Simulation summary

rev-vdW-DF2//r²SCAN+rVV10 gives Co(CO)3(NO) adsorbed on a-SiO<sub>2</sub> with an OH site density of 4.1 sites/nm² (surface cell area 1.45 nm²) (remark: not checked against measurements; one patch of a glass that a learned potential made; the slab has a lower form) a non-dissociative adsorption energy (negative if bound) of -0.58 eV.
transition-state theory on rev-vdW-DF2//r²SCAN+rVV10 predicts that MoCl5 adsorbed on a full inhibitor layer of p-toluidine (bound by toluidine → C7H8N* + ½ H2; 5.6 per nm²), less one molecule per cell, on clean (100) surface of TiN (surface cell area 1.78 nm²) (remark: not checked against measurements; each molecule is taken to wait as the bound ion; the adsorbed precursor is ionized, so this holds only at about one per cell; with estimated vibrations) has an Arrhenius E<sub>des</sub> for intact molecular desorption at 400 °C of 0.95 eV, a log10 of the first-order rate constant for molecular desorption in s⁻¹ at 250 °C of 7.6, a log10 of the first-order rate constant for molecular desorption in s⁻¹ at 400 °C of 9.7 and a log10 of the first-order rate constant for molecular desorption in s⁻¹ at 550 °C of 11.0.
r²SCAN+rVV10 gives the reaction Ru(tmm)(CO)3 → C7H5O3Ru* + H* (by C-H scission; Ru(tmm)(CO)3 = tricarbonyl(trimethylenemethane)ruthenium) at a full inhibitor layer of butyltrihydroxysilane (bound by Si(nBu)(OH)3 → SiC4H11O3* + ½ H2; 5.1 per nm²) on bare Ru(0001) (1.57 nm² cell) (remark: not checked against measurements; from a constrained structure, not a true saddle; the inhibitors move aside, over an unknown barrier) an apparent barrier (transition state vs. separated reactants) of 3.39 eV, a barrier height measured from the adsorbed state of 3.81 eV and an inhibitor-induced shift in transition-state energy (inhibited minus uninhibited surface, each at its best site) of 7.03 eV.
r²SCAN+rVV10 predicts that tetrakis(dimethylamido)hafnium adsorbed on a full inhibitor layer of butanoic acid (bound by nPrCOOH + OH* → C4H7O2* + H2O; 5.0 per nm²), less one molecule per cell, on a-HfO<sub>2</sub> with an OH site density of 6.7 sites/nm² (surface cell area 1.19 nm²) (remark: not checked against measurements; one patch of a glass that a learned potential made) has a non-dissociative adsorption energy (negative if bound) of -0.86 eV.
transition-state theory on ωB97M-V//r²SCAN+rVV10 predicts that Si3H8 adsorbed on Si(100)-(2×1), with one Cl on each dimer atom (1.18 nm² cell, gas at 10 Pa) (remark: not checked against measurements) has a base-10 logarithm of the equilibrium fractional coverage of the intact adsorbate at 250 °C, without reactions of -9.2.
transition-state theory on HSE06-D3(BJ)//r²SCAN+rVV10 predicts that the reaction O-H* + MoOCl4 → O-MoOCl3* + HCl on a-InGaZnO<sub>4</sub> with an OH site density of 6.9 sites/nm² (10 Pa gas pressure, 1.16 nm² cell) (remark: r2SCAN+rVV10 missed its lab check on sticking probabilities; a higher saddle may lie on the way; an unconfirmed saddle; from a constrained structure, not a true saddle; includes a rearrangement of the surface; one patch of a glass that a learned potential made; the adsorbed molecule has a nearly broken bond; the slab has a lower form; with estimated vibrations) has an activation energy of the reaction from the adsorbed state, from the local Arrhenius slope at 250 °C of 1.72 eV and a decadic logarithm of the rate coefficient in s⁻¹ for reaction out of the adsorbed state at 250 °C of -3.0.
transition-state theory on rev-vdW-DF2//r²SCAN+rVV10 gives the reaction HfI4 → HfI4* (between the inhibitors) at a full inhibitor layer of bis(dimethylamino)dimethylsilane (bound by SiMe2(NMe2)2 → SiC4H12N* + C2H6N*; 1.3 per nm²) on W (110), bare (10 Pa gas pressure, 1.48 nm² cell) (remark: not checked against measurements; from a constrained structure, not a true saddle; the inhibitors move aside, over an unknown barrier; the top may be a constrained point on the way into the layer; with estimated vibrations) a log10 of the net turnover frequency in s⁻¹ at 250 °C, neglecting competing reactions of -9.7 and a log10 of the net turnover frequency in s⁻¹ at 350 °C, neglecting competing reactions of -8.4.
optB88-vdW//r²SCAN+rVV10 predicts that the reaction O-[C3H9Si]* + HfCl4 → O-HfCl3* + [C3H9Si]Cl at a full inhibitor layer of (dimethylamino)trimethylsilane (bound by SiMe3(NMe2) + H* → SiC3H9* + C2H7N; 2.8 per nm²), less one molecule per cell, on native cobalt oxide, modelled as wurtzite CoO(0001) with 5.7 bridging OH/nm² (surface cell area 1.40 nm²) (remark: not checked against measurements; this method nearly closes the oxide's gap) has an adsorbed-product state energy with respect to the isolated reactants of -2.05 eV and an E(separated products) − E(separated reactants) of -1.42 eV.
transition-state theory on ωB97M-V//r²SCAN+rVV10 predicts that the reaction C2H5O* + H2O → EtOH + OH* at a full inhibitor layer of ethanol (bound by EtOH + OH* → C2H5O* + H2O; 3.4 per nm²) on amorphous WO3 with 4.1 OH per nm² (a model of tungsten's native oxide) (1.46 nm² cell, gas at 10 Pa) (remark: r2SCAN+rVV10 missed its lab check on layers' densities and losses; a lower path may exist; one patch of a glass that a learned potential made) has an activation energy of the reaction from the adsorbed state, from the local Arrhenius slope at 250 °C of 1.48 eV, a decadic logarithm of the rate coefficient in s⁻¹ for reaction out of the adsorbed state at 250 °C of 0.9, a log10 of the rate constant of the reverse reaction in s⁻¹ at 250 °C of 9.3 and a decadic logarithm of the reaction probability per incident molecule at 250 °C of -11.7.
RPBE//r²SCAN+rVV10 predicts that H2 adsorbed on a full inhibitor layer of benzenethiol (bound by PhSH → C6H5S* + ½ H2; 2.0 per nm²) on Mo (110), bare (surface cell area 1.54 nm²) (remark: r2SCAN+rVV10 missed its lab check on layers' densities and losses; includes a rearrangement of the surface) has a non-dissociative adsorption energy (negative if bound) of 0.13 eV.
HSE06-D3(BJ)//r²SCAN+rVV10 gives the reaction Si-H* + Ru(PhEt)(Et-chd) → Si-Ru(PhEt)(Et-chd·H)* (Ru(PhEt)(Et-chd) = (1-ethyl-1,4-cyclohexadiene)(ethylbenzene)ruthenium) on H/4H-SiC(0001) (one H on every first-layer Si) (surface cell area 0.98 nm²) (remark: r2SCAN+rVV10 missed its lab check on barriers; a lower path may exist; crowded by its periodic images; its electronic state is in doubt; on the hexagonally stacked one of this polytype's two terraces; the path was followed in a higher electronic state; the saddle may be that of another motion) a barrier height measured from the adsorbed state of 3.17 eV.
optB88-vdW//r²SCAN+rVV10 gives the reaction F* + Hf(MeCp)2Me(OMe) → OMe* + Hf(MeCp)2MeF (Hf(MeCp)2Me(OMe) = methoxo(methyl)bis(methylcyclopentadienyl)hafnium) on amorphous Al2O3 with 7.2 F per nm² (2.22 nm² cell) (remark: not checked against measurements; one patch of a glass that a learned potential made; the slab has a lower form) an adsorbed-product state energy with respect to the isolated reactants of -1.43 eV, an E(separated products) − E(separated reactants) of -0.06 eV and a product desorption energy of 1.37 eV.
transition-state theory on optB88-vdW//r²SCAN+rVV10 predicts that the reaction SiMe3(NMe2) → C5H14NSi* + H* (by C-H scission; SiMe3(NMe2) = (dimethylamino)trimethylsilane) on Rh (111), bare (10 Pa gas pressure, 0.99 nm² cell) (remark: r2SCAN+rVV10 missed its lab check on sticking probabilities; its electronic state is in doubt; r2SCAN+rVV10's magnetism here may be an artefact; with estimated vibrations) has an activation energy of the reaction from the adsorbed state, from the local Arrhenius slope at 250 °C of 0.41 eV, a decadic logarithm of the rate coefficient in s⁻¹ for reaction out of the adsorbed state at 250 °C of 8.5, a log10 of the rate constant of the reverse reaction in s⁻¹ at 250 °C of 4.8 and a decadic logarithm of the reaction probability per incident molecule at 250 °C of 0.0.
transition-state theory on rev-vdW-DF2//r²SCAN+rVV10 predicts that the reaction Mo(CO)6 → Mo(CO)5* + CO on Si<sub>0.5</sub>Ge<sub>0.5</sub>(100) carrying OH on the Si and H on the Ge of each dimer, alternately on either side of the row (10 Pa gas pressure, 1.22 nm² cell) (remark: this method missed its lab check on sticking probabilities; one random arrangement of the alloy) has a log10 of the net turnover frequency in s⁻¹ at 150 °C, neglecting competing reactions of -10.1, a log10 of the net turnover frequency in s⁻¹ at 250 °C, neglecting competing reactions of -8.2, a log10 of the net turnover frequency in s⁻¹ at 350 °C, neglecting competing reactions of -7.0 and a log10 of the net turnover frequency in s⁻¹ at 450 °C, neglecting competing reactions of -6.0.
transition-state theory on rev-vdW-DF2//r²SCAN+rVV10 predicts that the reaction Zr(NMe2)4 → Zr(NMe2)4* (between the inhibitors; Zr(NMe2)4 = tetrakis(dimethylamido)zirconium) at a full inhibitor layer of butanethiol (bound by BuSH + OH* → C4H9S* + H2O; 3.0 per nm²), less one molecule per cell, on hydroxylated monoclinic ZrO2(-111), with 4.5 bridging OH per nm² (1.33 nm² cell, gas at 10 Pa) (remark: not checked against measurements; a lower path may exist; from a constrained structure, not a true saddle; the top may be a constrained point on the way into the layer; with estimated vibrations) has a decadic logarithm of the rate coefficient in s⁻¹ for reaction out of the adsorbed state at 250 °C of 7.2.
transition-state theory on rev-vdW-DF2//r²SCAN+rVV10 predicts that the reaction C7H5O2* → C7H5O* + O* at a full inhibitor layer of benzoic acid (bound by PhCOOH → C7H5O2* + ½ H2; 5.4 per nm²) on bare Cu(111) (1.48 nm² cell) (remark: r2SCAN+rVV10 missed its lab check on layers' densities and losses; other bonds change too; with estimated vibrations) has an E<sub>a</sub>(forward, 250 °C) in the Arrhenius rate law of 2.30 eV, a log10 of the forward rate coefficient in s⁻¹ at 250 °C of -8.9 and a log10(forward TOF / s⁻¹) at 250 °C, without the back reaction of -8.9.
HSE06-D3(BJ)//r²SCAN+rVV10 gives the reaction [C6H5O]* + Hf(NMe2)4 → NMe2* + [C6H5O]Hf(NMe2)3 (Hf(NMe2)4 = tetrakis(dimethylamido)hafnium) at a full inhibitor layer of phenol (bound by phenol → C6H5O* + H*; 1.7 per nm²) on a-Si<sub>3</sub>N<sub>4</sub> with 4.3 NH<sub>2</sub>/nm² and 4.3 NH/nm² (surface cell area 1.16 nm²) (remark: not checked against measurements; from a constrained structure, not a true saddle; its edge-sharing tetrahedra may be unusually reactive; one patch of a glass that a learned potential made; the slab has a lower form) an apparent barrier (transition state vs. separated reactants) of 0.81 eV and a barrier height measured from the adsorbed state of 2.05 eV.
transition-state theory on rev-vdW-DF2//r²SCAN+rVV10 gives the reaction O-H* + Hf(NMe2)4 → O-Hf(NMe2)3* + HNMe2 (Hf(NMe2)4 = tetrakis(dimethylamido)hafnium) at a full inhibitor layer of (dimethylamino)trimethylsilane (bound by SiMe3(NMe2) + H* → SiC3H9* + C2H7N; 2.3 per nm²) on hydroxylated rutile SnO2(110), with 4.7 terminal OH and 4.7 bridging OH per nm² (1.29 nm² cell, gas at 10 Pa) (remark: not checked against measurements; from a constrained structure, not a true saddle; may be too low, as electrons probably enter the slab's coarsely sampled conduction band; sensitive to the slab's thickness; with estimated vibrations) a decadic logarithm of the rate coefficient in s⁻¹ for reaction out of the adsorbed state at 250 °C of -15.3.
transition-state theory on HSE06-D3(BJ)//r²SCAN+rVV10 predicts that the reaction MoO2Cl2 → MoO2Cl* + Cl* at a full inhibitor layer of aniline (bound by aniline + OH* → C6H6N* + H2O; 3.3 per nm²), less one molecule per cell, on hydroxyl-covered hexagonal La<sub>2</sub>O<sub>3</sub>(0001) (OH coverage 10.0 nm⁻²) (10 Pa gas pressure, 1.20 nm² cell) (remark: not checked against measurements; from a constrained structure, not a true saddle; the product can fall back, so it assumes a further step that takes 1 s; the slab has a lower form; the surface has many forms, and lower ones may exist; with estimated vibrations) has a log10 of the net turnover frequency in s⁻¹ at 250 °C, neglecting competing reactions of 0.3, a log10 of the net turnover frequency in s⁻¹ at 400 °C, neglecting competing reactions of -2.0 and a log10 of the net turnover frequency in s⁻¹ at 550 °C, neglecting competing reactions of -4.3.
transition-state theory on rev-vdW-DF2//r²SCAN+rVV10 gives HfCl4 adsorbed on a full inhibitor layer of butylphosphonic acid (bound by BuPO3H2 → PC4H10O3* + ½ H2; 5.4 per nm²) on Co (0001), bare (10 Pa gas pressure, 1.47 nm² cell) (remark: not checked against measurements; with estimated vibrations) a base-10 logarithm of the equilibrium fractional coverage of the intact adsorbate at 250 °C, without reactions of -10.6.
transition-state theory on optB88-vdW//r²SCAN+rVV10 predicts that SiHCl3 adsorbed on H-terminated Ge(100)-(2×1), one H per surface dimer atom (surface cell area 1.28 nm²) (remark: not checked against measurements) has a log10 of the first-order rate constant for molecular desorption in s⁻¹ at 150 °C of 12.6.
transition-state theory on r²SCAN+rVV10 predicts that the reaction MoO2Cl2 → MoOCl2* + O* at a full inhibitor layer of butanethiol (bound by BuSH → C4H9S* + ½ H2; 6.5 per nm²) on bare NiAl(110) (0.92 nm² cell, gas at 10 Pa) (remark: not checked against measurements; from a constrained structure, not a true saddle; includes a rearrangement of the surface; the inhibitors move aside, over an unknown barrier; the product can fall back, so it assumes a further step that takes 1 s; the top may be a constrained point on the way into the layer; with estimated vibrations) has a log10 of the net turnover frequency in s⁻¹ at 250 °C, neglecting competing reactions of -10.4, a log10 of the net turnover frequency in s⁻¹ at 400 °C, neglecting competing reactions of -10.7 and a log10 of the net turnover frequency in s⁻¹ at 550 °C, neglecting competing reactions of -11.2.